Calculated properties

- ZrHf3S8 (R-3m), substitutional F on the S site, Wyckoff position 18h (0.17, 0.83, 0.09), at the chemical potential limit most favourable to the defect: r2SCAN+rVV10 with HSE06 band edges formation energy with Fermi level at valence band top (charge +1) -0.59 eV, formation energy with Fermi level at valence band top (charge 0) 1.09 eV
- wurtzite AlN, N vacancy paired with substitutional O on the N site: PBE0 binding energy (positive if they attract) (O_N(+1) + v_N(+1) → O_N–v_N(+2)) -0.53 eV, binding energy (positive if they attract) (O_N(+1) + v_N(0) → O_N–v_N(+1)) 0.23 eV, binding energy (positive if they attract) (O_N(+1) + v_N(-1) → O_N–v_N(0)) 1.10 eV, binding energy (positive if they attract) (O_N(0) + v_N(-1) → O_N–v_N(-1)) 1.73 eV, binding energy (positive if they attract) (O_N(-1) + v_N(-1) → O_N–v_N(-2)) 1.53 eV
- double perovskite ReNiSr2O6, (110) facet, O termination above NiReO2 and, on the other side, Sr2O2 termination above O: r²SCAN mean surface energy 1.27 J/m², mean tensile surface stress averaged over directions 2.0 N/m
- γ-TaON, (100) facet, N termination above Ta: r²SCAN filled surface states above valence top 0.11 eV, tensile surface stress averaged over directions 0.7 N/m
- wurtz-stannite MnCu2SiS4, (120) facet, CuS termination above MnS and S, from the bulk band edges: HSE06 ionization potential 5.82 eV
- HgMg2Te3 (Cc), substitutional Al on the Mg site, Wyckoff site 4a, x = 0, y = 0.08, z = 0: HSE06 (remark: further charges may be stable) transition level above valence band (+1/-1) 2.02 eV, transition level below conduction band (+1/-1) 0.06 eV
- orthorhombic LaS2, (201) facet, S termination above S and 2 S: r²SCAN outer atoms move out from slab middle (S) 0.06 Å
- AgScS2 (P-3m1), Sc on Ag's site: r2SCAN with HSE06 band edges (remark: further charges may be stable) unpaired electrons (charge +2) 0.00, unpaired electrons (charge +1) 1